When hexagonal YPt2Zn3 (space group P6/mmm) is calculated with PET-OMat-S (machine-learned potential), the G_VRH is 47.10 GPa, the polycrystalline Young's modulus (Hill) is 124.7 GPa, the C11 is 171.9 GPa, the C12 is 83.72 GPa, the C13 is 83.03 GPa and the C33 is 227.3 GPa. We ran PET-OMat-S (machine-learned potential) on TaCo (space group Immm) and found that its G_VRH is 66.40 GPa, its polycrystalline Young's modulus (Hill) is 181.1 GPa, its energy relative to the Pnma phase is 61.89 meV per atom, its ν (Hill average) is 0.364, its polycrystalline longitudinal sound velocity is 4.747 km s⁻¹ and its polycrystalline transverse sound velocity is 2.197 km s⁻¹. When cubic Cs2NaYbI6 (space group Fm-3m) is calculated with SevenNet-0 (machine-learned potential), the G_VRH is 2.98 GPa, the polycrystalline Young's modulus (Hill) is 8.15 GPa, the C11 is 17.76 GPa, the C12 is 6.76 GPa, the C44 is 1.92 GPa and the ν (Hill average) is 0.370. We ran MACE-MPA-0 (machine-learned potential) on CdPtSn (space group F-43m) and found that its G_VRH is 19.32 GPa, its polycrystalline Young's modulus (Hill) is 53.47 GPa, its C11 is 99.73 GPa, its C12 is 65.31 GPa, its C44 is 20.87 GPa and its ν (Hill average) is 0.384. We ran PET-MAD-S 1.6 (machine-learned potential) on triclinic C14H18Br2At2N2 (space group P-1) and found that its G_VRH is 2.08 GPa, its polycrystalline Young's modulus (Hill) is 5.36 GPa, its ν (Hill average) is 0.287, its polycrystalline longitudinal sound velocity is 1.666 km s⁻¹, its polycrystalline transverse sound velocity is 0.910 km s⁻¹ and its elastic Debye temperature θ_D is 126.0 K. We ran PET-OMat-S (machine-learned potential) on triclinic ordered Cs0.4Na0.2Li0.4Br (space group P1) (ordered, space group P1) and found that its G_VRH is 5.61 GPa, its polycrystalline Young's modulus (Hill) is 14.55 GPa, its maximum zone-centre vibrational frequency of the computational cell is 333.0 cm-1, its energy relative to the C2/m ordering is 20.07 meV per atom, its ν (Hill average) is 0.297 and its polycrystalline longitudinal sound velocity is 2.399 km s⁻¹. We ran EAM (force field) on trigonal Co2NiPd3 (space group P3m1) and found that its G_VRH is 53.55 GPa, its polycrystalline Young's modulus (Hill) is 145.4 GPa, its C11 is 262.4 GPa, its C12 is 154.4 GPa, its C13 is 113.9 GPa and its C33 is 251.2 GPa. When tetragonal Zr8NiRuGa2 (space group P422) is calculated with MACE-MPA-0 (machine-learned potential), the G_VRH is 36.00 GPa, the polycrystalline Young's modulus (Hill) is 96.75 GPa, the C11 is 155.2 GPa, the C12 is 100.8 GPa, the C13 is 71.46 GPa and the C33 is 138.7 GPa. When orthorhombic ThSF2 (space group Pmmn) is calculated with SevenNet-l3i5 (machine-learned potential), the G_VRH is 39.43 GPa, the polycrystalline Young's modulus (Hill) is 106.6 GPa, the ν (Hill average) is 0.351, the polycrystalline longitudinal sound velocity is 4.744 km s⁻¹, the polycrystalline transverse sound velocity is 2.272 km s⁻¹ and the elastic Debye temperature θ_D is 299.3 K. We ran SevenNet-l3i5 (machine-learned potential) on VMnPd6 (space group P4/mmm) (at 10 GPa) and found that its G_VRH is 79.33 GPa, its polycrystalline Young's modulus (Hill) is 210.6 GPa, its C11 is 266.1 GPa, its C12 is 167.2 GPa, its C13 is 172.3 GPa and its C33 is 276.1 GPa. We ran MACE-MPA-0 (machine-learned potential) on Ni8Mg (space group I4/mmm) (on the lattice of Ni8Al) and found that its G_VRH is 81.10 GPa, its polycrystalline Young's modulus (Hill) is 212.9 GPa, its C11 is 322.6 GPa, its C12 is 83.77 GPa, its C13 is 159.2 GPa and its C33 is 256.8 GPa. We ran EAM (force field) on WPt4Cu3 (space group I4/mmm) and found that its G_VRH is 54.71 GPa, its polycrystalline Young's modulus (Hill) is 150.8 GPa, its C11 is 237.5 GPa, its C12 is 188.6 GPa, its C13 is 188.8 GPa and its C33 is 243.6 GPa. When K5AgO2Se (space group P4/mmm) is calculated with r2SCAN, the G_VRH is 11.89 GPa, the polycrystalline Young's modulus (Hill) is 31.01 GPa, the C11 is 48.98 GPa, the C12 is 8.20 GPa and the C13 is 15.77 GPa. When rhombohedral Sn5Si8C (space group R3m) is calculated with SevenNet-0 (machine-learned potential) (remark: doubtful: it relaxed to a cell whose proportions differ from the given one's by over 8%), the G_VRH is 16.75 GPa, the polycrystalline Young's modulus (Hill) is 45.75 GPa, the C11 is 70.89 GPa, the C12 is 40.20 GPa, the C13 is 49.00 GPa and the C33 is 108.2 GPa. When orthorhombic Y2NiPdSn (space group Imm2) is calculated with PET-OMat-S (machine-learned potential), the G_VRH is 27.39 GPa, the polycrystalline Young's modulus (Hill) is 74.49 GPa, the ν (Hill average) is 0.360, the polycrystalline longitudinal sound velocity is 4.154 km s⁻¹, the polycrystalline transverse sound velocity is 1.945 km s⁻¹ and the elastic Debye temperature θ_D is 235.6 K. When cubic Sc3TlO (space group Pm-3m) is calculated with MACE-MPA-0 (machine-learned potential), the G_VRH is 57.09 GPa, the polycrystalline Young's modulus (Hill) is 143.1 GPa, the C11 is 156.8 GPa, the C12 is 66.27 GPa, the C44 is 66.66 GPa and the ν (Hill average) is 0.253. We ran PET-OMat-S (machine-learned potential) on monoclinic ordered Hf0.25Zr1.75BN (space group Cm) and found that its G_VRH is 125.1 GPa, its polycrystalline Young's modulus (Hill) is 309.6 GPa, its ν (Hill average) is 0.238, its polycrystalline longitudinal sound velocity is 7.016 km s⁻¹, its polycrystalline transverse sound velocity is 4.115 km s⁻¹ and its elastic Debye temperature θ_D is 579.5 K. When tetragonal LaRu2AsP (space group I4mm) is calculated with PET-OMat-S (machine-learned potential), the G_VRH is 49.61 GPa, the polycrystalline Young's modulus (Hill) is 127.8 GPa, the C11 is 229.3 GPa, the C12 is 100.2 GPa, the C13 is 68.36 GPa and the C33 is 92.13 GPa. When hexagonal HgCu5 (space group P-62m) is calculated with PET-MAD-S 1.6 (machine-learned potential), the G_VRH is 39.45 GPa, the polycrystalline Young's modulus (Hill) is 106.4 GPa, the C11 is 159.1 GPa, the C12 is 93.23 GPa, the C13 is 90.47 GPa and the C33 is 191.4 GPa. When monoclinic SnBr2I2 (space group C2/c) is calculated with PET-OMAD-S+D3(BJ) (machine-learned potential), the G_VRH is 6.67 GPa, the polycrystalline Young's modulus (Hill) is 16.71 GPa and the ν (Hill average) is 0.253. When W4NiGaS8 (space group F-43m) is calculated with PBEsol, the G_VRH is 41.13 GPa, the polycrystalline Young's modulus (Hill) is 112.9 GPa, the C11 is 194.6 GPa, the C12 is 124.4 GPa, the C44 is 45.74 GPa and the ν (Hill average) is 0.373. When rhombohedral Cd4BeSTe4 (space group R3m) is calculated with PBEsol, the G_VRH is 16.47 GPa, the polycrystalline Young's modulus (Hill) is 44.19 GPa, the C11 is 68.70 GPa, the C12 is 32.93 GPa and the C13 is 32.31 GPa. When hexagonal MoGa2 (space group P6_222) is calculated with PET-OMAD-S (machine-learned potential), the G_VRH is 54.25 GPa, the polycrystalline Young's modulus (Hill) is 139.6 GPa, the C11 is 224.3 GPa, the C12 is 87.29 GPa, the C13 is 43.47 GPa and the C33 is 192.8 GPa. We ran MACE-MPA-0 (machine-learned potential) on Ba2Au4Zn3Ga (space group P-4m2) and found that its G_VRH is 16.23 GPa, its polycrystalline Young's modulus (Hill) is 44.02 GPa, its C11 is 82.87 GPa, its C12 is 22.39 GPa, its C13 is 45.25 GPa and its C33 is 67.78 GPa.